missing O atom near the interface of amorphous Al2O3 with amorphous SiO2 (0.5 Å into the amorphous Al2O3 from interface 2) was studied in HSE06 (remark: one site in one model; a metastable level; includes a wider rearrangement of the stack; this method missed its lab check), where its transition level above valence band of amorphous Al2O3 (+1/0) equals 2.91 eV.
Within r2SCAN+rVV10//rev-vdW-DF2, the reaction Cu(hfac)(vtms)* → Cu(CF3C(O)CC(CF3)O)(vtms)* + H* on Cu(111) (hfac: hexafluoroacetylacetonate, vtms: vinyltrimethylsilane, SiC5H12) (remark: the same calculation in rev-vdW-DF2 missed its lab check) is found to have an activation barrier from the adsorbed reactant of 2.02 eV and an energy of the transition state relative to the gas-phase reactant of 0.33 eV.
the Hf(NH3)Br3* fragmentation step giving HfBr3* + NH3* on a HfN(100) slab with an Hf/N mixed termination was studied in optB88-vdW//rev-vdW-DF2 (remark: the same calculation in rev-vdW-DF2 missed its lab check), where its activation barrier from the adsorbed reactant equals 0.73 eV.
Within RPBE at r2SCAN's lattice, substitutional phosphorus on the nitrogen site paired with substitutional arsenic on the nitrogen site (P(N)–As(N)) in wurtzite GaN [P63mc, hexagonal] (charge 0, C1 symmetry, local vibrational mode: the 2nd highest of 3, in a phonon gap) (remark: its lab check passed, but had no case like this) is found to have a harmonic wavenumber of 475 cm-1.
A surface Hf atom (bonded to 4 O and 2 F, and to O of the adsorbate; 1.0 Å below the adsorbate-free surface's top heavy atom; one of 2 alike) beside reacted Si(OEt)4 (split into C6H15O3Si (on Hf and O) and C2H5O (on Hf)) on HfO2(001) (monoclinic, fluorinated, bridging F: 7.6 nm⁻²) (coverage 0.95 per nm²) was studied in r2SCAN ΔSCF on r2SCAN+rVV10 geometries (remark: its lab check passed, but had no case like this; one of several forms of this termination; the surface is metastable, as it has a lower form; other products may be lower; less sure for a transition metal in a compound), where its core-level Hf 4f7/2 binding-energy shift (relative to the substrate's own line) equals 0.21 eV, its initial-state part of the Hf 4f7/2 shift (relative to the substrate's own line) equals -0.02 eV and its final-state (screening) part of the Hf 4f7/2 shift (relative to the substrate's own line) equals 0.23 eV.
the gas-phase formation of WH(O)2Cl and Al(CH3)2Cl from WO2Cl2 and AlH(CH3)2 via ligand exchange was studied in CCSD(T)//ωB97X-D3(BJ) (remark: not checked against measurements), where its reaction enthalpy at 298 K equals -46.1 kJ/mol.
Substitutional germanium on the phosphorus site (Ge(P)) in cubic Ga3AlP4 [P-43m, cubic] (an ordered alloy) was studied in DD-RSH-CAM (remark: this method missed its lab check on levels), where its emission width at 300 K (electron capture at charge 0) equals 0.33 eV.
Within RPBE//rev-vdW-DF2, the elementary step Al(CH3)Cl* + * → AlCl* + CH3* on Rh(100) (remark: the saddle is mainly another motion than the bond's breaking) is found to have an activation barrier from the adsorbed reactant of 0.34 eV.
Diffusion of interstitial zinc in tetragonal IrO2 [P42/mnm, tetragonal] was studied in RPBE on r2SCAN geometries (remark: not checked against measurements; a structure wasn't relaxed in its final electronic state), where its migration barrier (along [001]) equals 0.15 eV, its migration barrier (in all three dimensions) equals 2.04 eV and its solution energy at the highest saddle (against bulk Zn) equals 2.38 eV.
Substitutional potassium on the gallium site (K(Ga)) in cubic Ga7AlAs8 [F-43m, cubic] (an ordered alloy, on the 24g site with 4 As neighbours at a mean 2.46 Å) was studied in r²SCAN, where its unpaired electrons (charge 0) equals 0.0, its unpaired electrons (charge -1) equals 1, its unpaired electrons (charge -2) equals 0.0 and its local moment on the K atom (charge -1, in its PAW sphere) equals 0.02 μB.
Diffusion of interstitial niobium in hexagonal MoP [P-6m2, hexagonal] was studied in r²SCAN, where its Bader charge of Nb (in the lowest state) equals 1.29 e, its magnetic moment of Nb (in the lowest state) equals 0 μB, its relaxation volume (in the lowest state) equals 28.3 Å³ and its shortest Nb-P distance (in the lowest state) equals 2.49 Å.
Within r²SCAN, α-phase Ga2O3 (space group R-3c) with 3.12% of the Ga atoms replaced by Ti (1.3×10²¹ cm⁻³) (periodic array of neutral dopants, at the undoped r2SCAN lattice, site symmetry 1, no spin-orbit coupling) (remark: not checked against measurements; another form is close in energy, and other methods may prefer it; dopant states pin the Fermi level, so the carrier count is an estimate) is found to have a share of the conduction band edge on Ti of 0.4 % and a spin splitting of the conduction band edge (minority minus majority) of 0.006 eV.
Within r2SCAN+rVV10, the band of the bend of SiH bonded to three Si (2 modes per cell) beside the reacting site before the step H2O(g) → OH* + H* (at the two atoms of one dimer (bare Si and bare Ge)) on Si(001)-2×1 with adsorbed H on all spectator sites (2.4 nm² cell) is found to have a harmonic wavenumber (intensity-weighted mean) of 621 cm-1 and a harmonic wavenumber with D in place of H of 460 cm-1.
gaseous AlMe3 (name: trimethylaluminium (TMA)) was studied in binary-encounter-Bethe (BEB) theory on G0W0 levels//ωB97X-D3(BJ) (remark: not checked against measurements), where its total electron-impact ionization cross section at 100 eV equals 12.6 Å², its total electron-impact ionization cross section at 200 eV equals 9.62 Å², its total electron-impact ionization cross section at 500 eV equals 5.47 Å² and its total electron-impact ionization cross section at 1000 eV equals 3.27 Å².
an MFM capacitor at V = 0 (film: Pca21 HfO2 (001), both electrodes: Nb (110)) (8 cation planes thick, bcc Nb strained to fit the film, abrupt single-domain model, polarization counted from cubic fluorite) was studied in PBEsol on r2SCAN+rVV10 geometries (remark: the same calculation in r2SCAN+rVV10 missed its lab check; includes any change in the interface's bonding), where its change in the electron barrier on polarization switching (pointing away from the electrode minus toward it) equals -0.45 eV.
The reaction O-SiH(NMe2)2* + O3 → O-SiH(NMe2)(NMeCH2-OOOH)* (oxidant's insertion; following O-H* + SiH(NMe2)3 → O-SiH(NMe2)2* + HNMe2; the grafted Si is bonded to one O of the surface) on silanol-terminated SiO2(101) in the α-cristobalite structure, α_OH = 4.9 OH/nm² (single silanols only) (1.63 nm² cell) was studied in HSE06-D3(BJ)//r2SCAN+rVV10 (remark: not checked against measurements; a higher saddle may lie on the way; one determinant describes ozone poorly; the saddle covers only a later part of the step; the saddle covers only part of the step; the saddle may be that of another motion), where its reverse barrier equals 0.99 eV.
Within GGA-PBEsol, P21/c HfO2 co-doped with 3.12% Al and 3.12% Sc on the cation sublattice, charge-compensated by vacancies on 1.56% of O sites (stress-free, one quasi-random Hf30AlScO63 cell) (remark: not checked against measurements) is found to have a mean optical permittivity of 4.89.
An O atom (bonded to 4 Zn; 3.87 Å from the defect) at an O vacancy (charge 0; the missing O was bonded to 1 In and 3 Zn; nearest metals In at 1.7 Å, Zn at 1.8 Å, Zn at 2.1 Å, Zn at 2.5 Å and In at 3.3 Å) in a-InZnO (In:Zn = 1:3) was studied in HSE06 on r2SCAN geometries (remark: such values missed their lab check; a learned potential made the glass; it may ionize in a larger cell), where its quadrupole coupling C_Q of ¹⁷O equals 3.90 MHz.
Within GGA-PBEsol, P diffusion along the (21-31) twin boundary in hcp Ru (remark: the same calculation in r2SCAN missed its lab check) is found to have an activation energy including any defect formation (along [-12-1-3]) of 1.59 eV and an activation energy including any defect formation (in the plane, perpendicular to [-12-1-3]) of 2.29 eV.
Al in place of Zr at the 180° domain wall on (100) in polar orthorhombic (Pca21) ZrO2 (with the tetragonal pattern kept and the polar layers in register, charge -1, defect at (0, 0, 0) of the non-polar parent's cell, one defect per 51 Å² of wall, wall moving with oxygen staying in its cation tetrahedron) was studied in PBEsol on r2SCAN+rVV10 geometries (remark: not checked against measurements; the fixed cell favours places midway through a step; depends on the cell's width; uncorrected for its images' field, which can attract the wall), where its highest overall climb for the wall to pass the defect (easier direction) equals 0.295 eV and its highest overall climb for the wall to pass the defect (harder direction) equals 0.301 eV.
the reaction [Hf(H3SiO4)(OH)(H2O)5]²⁺ + H4SiO4 ⇌ [Hf(H3SiO4)2(H2O)6]²⁺ in aqueous solution (ligand, in any protonation state: silicate) was studied in ωB97M-V/C-PCM//B3LYP-D4 with no outer waters (remark: not checked against measurements, and ωB97M-V/SMD's mean absolute error on binding constants is 9.3 log units), where its log10 of the equilibrium constant at 25 °C equals 3.2.
An Al atom (bonded to O and 2 C, and to N of the surface) of intact adsorbed AlMe2(OiPr) on bare, distorted (100) surface of cubic TaN (coverage 0.65 per nm²) was studied in RPBE ΔSCF on r2SCAN+rVV10 geometries (remark: not checked against measurements; the thin slab distorts; the surface is metastable, as it has a lower form; the slab is probably too thin, so it may be 0.4 eV off), where its core-level Al 2p3/2 binding-energy shift (relative to Al bonded to O and 2 C in gaseous AlMe2(OiPr), after adding the adsorbate-free surface's work function) equals -2.11 eV.
the reaction Si2H6* → SiH3SiH2* + H* on Si-terminated PtSi(011) (axes b < a < c) precovered with 15.8 Si per nm² (1.58 nm² cell) was studied in RPBE//rev-vdW-DF2 (remark: the search may have missed a lower arrangement of the layer; the clean surface was searched harder than the layer), where its energy of the transition state less that on the clean surface, both relative to the gas equals 0.40 eV.
polar orthorhombic (Pca21) ZrO2 with Gd on 12.5% of the cation sites and compensating vacancies on 3.12% of the O sites (clamped to the polar phase's (001) plane at 0% biaxial strain, in its own lowest orientation, one quasi-random Zr28Gd4O62 cell) was studied in HSE06 on r2SCAN+rVV10 geometries (remark: not checked against measurements; a more distorted form of the stress-free polar phase is lower), where its energy relative to the polar Pca21 film equals 0.0 meV per formula unit.